DFT results

r2SCAN meta-GGA run on Co3PtN in Pm-3m, no. 221 finished: σ_abs/V for a small spherical nanoparticle in water at λ = 400–700 nm = 15 μm²/μm³, σ_abs/V for a small spherical nanoparticle in water at λ = 700–1350 nm = 4.1 μm²/μm³
r2SCAN meta-GGA run on Sc5CoIn4 in P4/mmm finished: σ_abs/V for a small spherical nanoparticle in water at λ = 400–700 nm = 14 μm²/μm³, σ_abs/V for a small spherical nanoparticle in water at λ = 700–1350 nm = 7.0 μm²/μm³